## tetragonal BaGa2B2 (I4/mmm, #139)
DFT-PBE results
volume: 17.5 Å³ per atom

## orthorhombic CaCeCoO4 (Aem2, #39)
MACE-MPA-0 (machine-learned potential) results
volume: 13.0 Å³ per atom

## tetragonal Hf2GeTiO8 (P-4m2, #115)
DFT-PBEsol results
volume: 10.3 Å³ per atom

## GeSb2S4 (R3m), +1.5% biaxial strain in the (0001) plane
rev-vdW-DF2 results
volume: 23.5 Å³ per atom

## orthorhombic AuAg3In3Ga (Amm2, #38), biaxial ε∥ = -3%, (010) plane
PET-OMat-S (machine-learned potential) results
volume: 20.1 Å³ per atom

## monoclinic HfZrTi2S8 (Pm, #6)
MACE-MPA-0+D3(BJ) (machine-learned potential) results
volume: 18.4 Å³ per atom

## orthorhombic InOBr (indium oxide bromide) (Pmmn, #59), +3% uniaxial strain parallel to [010]
PET-OMat-S+D3(BJ) (machine-learned potential) results
volume: 21.8 Å³ per atom

## monoclinic LuBiTa2Se8 (Cm, #8)
DFT-PBE results
volume: 29.2 Å³ per atom